DFT results

We ran RPBE on r²SCAN geometries on one impact of a neutral 14.3 eV Xe atom on clean (111) surface of platinum (incident axis tilted 45° from the surface normal, two top-layer Pt atoms 1.84 and 1.91 Å off axis, slab T = 0 K, at the time step of largest force on the projectile) (remark: not checked against measurements; one trajectory, not a mean) and found that its potential energy with respect to the substrate at rest and the projectile at infinite separation is 5.98 eV.